Simulation summary

| Crystal | Space group | Theory | Tc (aniso. Eliashberg) [K] |
|---|---|---|---|
| Ti₂CBr₂ | P3̄m1 | anisotropic Eliashberg theory in PBEsol | 0.0 |